First-principles data

PdZn5 in P-62m | HSE06 | mean density of states in a window of roughly ±0.2 eV centred on E_F: 0.222 states/eV per atom
ThCuAsO in P4/nmm, (100) surface, 3.9 Å film | r2SCAN | IP: 3.7 eV
Sr3InCrO6 in R-3c | PBEsol+DMFT (remark: not the ground state) | highest long-lived on-site d-electron moment in the paramagnetic (PM) phase: 2.915 μ_B | highest instantaneous on-site magnetic moment of the d electrons: 3.053 μ_B
Au3Ag7Zn in P3, neutral Zn on the Ag site (Zn_{Ag}) (next to 9 Ag and 3 Au), pure-element reservoirs, 33-atom supercell | LDA (remark: doubtful: it includes the strain energy of another functional's geometry) | E_form: -0.1 eV
Y2Sb in P4/nmm, (0 0 1) face, 8.4 Å thick | r2SCAN+SOC | mean density of states in a window of roughly ±0.2 eV centred on E_F: 0.849 states/eV per atom
Y3RhZn2 in P4/mmm | PBEsol | mean density of states in a window of roughly ±0.4 eV centred on E_F: 0.708 states/eV per atom
TaMoN2 in P-6m2 | PBEsol | elastic stiffness constant C33: 831.6 GPa | elastic stiffness constant C44: 290.2 GPa | ν (Hill average): 0.231 | polycrystalline longitudinal sound velocity: 7.418 km s⁻¹ | speed of sound (shear waves, polycrystal): 4.388 km s⁻¹ | Debye temperature (elastic): 667.4 K
TaPd in P4/nmm, (1 0 0) face, 8.2 Å thick | r2SCAN | WF: 4.0 eV